Calculated properties

At the transition-state theory on r2SCAN+rVV10 level, the reaction Ru(EtCp)2 → C14H17Ru* + H* (by C-H scission, on the surface's metal atoms; Ru(EtCp)2 = bis(ethylcyclopentadienyl)ruthenium) at a full inhibitor layer of phenylphosphonic acid (bound by PhPO3H2 → PC6H6O3* + ½ H2; 4.5 per nm²) on clean TiN (100) facet (1.78 nm² cell, gas at 10 Pa) (remark: not checked against measurements; from a constrained structure, not a true saddle; its electronic state is in doubt; the final products' energy is unknown; with estimated vibrations) shows a log10 of the net rate per site in s⁻¹, ignoring competing reactions (150 °C) of -34.6, a log10 of the net rate per site in s⁻¹, ignoring competing reactions (250 °C) of -28.1 and a log10 of the net rate per site in s⁻¹, ignoring competing reactions (350 °C) of -23.7. At the transition-state theory on optB88-vdW//r2SCAN+rVV10 level, the reaction SiMe3(NHSiMe3) → SiMe3* + NHSiMe3* (with one of the surface's OH pulled off it and onto the Si, so that the unit has no bond to the surface; SiMe3(NHSiMe3) = hexamethyldisilazane) on amorphous HfO2 surface with an OH density of 6.7 nm⁻² (1.19 nm² cell, gas at 10 Pa) (remark: r2SCAN+rVV10 missed its lab check on sticking probabilities; a product has no bond to the surface, and might desorb; one patch of a glass that a learned potential made; the product can fall back, so it assumes a further step that takes 1 s; with estimated vibrations) shows a log10 of the net rate per site in s⁻¹, ignoring competing reactions (150 °C) of -5.9, a log10 of the net rate per site in s⁻¹, ignoring competing reactions (250 °C) of -7.5, a log10 of the net rate per site in s⁻¹, ignoring competing reactions (350 °C) of -9.0 and a log10 of the net rate per site in s⁻¹, ignoring competing reactions (450 °C) of -10.0. At the transition-state theory on rev-vdW-DF2//r2SCAN+rVV10 level, the reaction N-H* + Ru(tmm)(CO)3 → N-Ru(CO)3(tmm·H)* (Ru(tmm)(CO)3 = tricarbonyl(trimethylenemethane)ruthenium) at a full inhibitor layer of octylphosphonic acid (bound by OctPO3H2 + NH2* → PC8H18O3* + NH3; 4.3 per nm²), less one molecule per cell, on a-Si3N4 with 4.3 NH2/nm² and 4.3 NH/nm² (1.16 nm² cell, gas at 10 Pa) (remark: not checked against measurements; a lower path may exist; energies may be too low, as the slab itself rearranged; from a constrained structure, not a true saddle; its edge-sharing tetrahedra may be unusually reactive; one patch of a glass that a learned potential made; the final products' energy is unknown; the reference layer relaxed to a lower form; the slab has a lower form; with estimated vibrations) shows a log10 of the net rate per site in s⁻¹, ignoring competing reactions (150 °C) of -64.3, a log10 of the net rate per site in s⁻¹, ignoring competing reactions (250 °C) of -52.1 and a log10 of the net rate per site in s⁻¹, ignoring competing reactions (350 °C) of -43.8. At the transition-state theory on rev-vdW-DF2//r2SCAN+rVV10 level, the reaction MoCl5 → MoCl5* (between the inhibitors) at a full inhibitor layer of butanethiol (bound by BuSH → C4H9S* + ½ H2; 5.6 per nm²), less one molecule per cell, on clean (110) surface of copper (1.08 nm² cell, gas at 10 Pa) (remark: not checked against measurements; from a constrained structure, not a true saddle; the adsorbed precursor is ionized, so this holds only at about one per cell; the inhibitors move aside, over an unknown barrier; the top may be a constrained point on the way into the layer; with estimated vibrations) shows a log10 of the net rate per site in s⁻¹, ignoring competing reactions (250 °C) of 4.0, a log10 of the net rate per site in s⁻¹, ignoring competing reactions (400 °C) of 1.4 and a log10 of the net rate per site in s⁻¹, ignoring competing reactions (550 °C) of -1.3.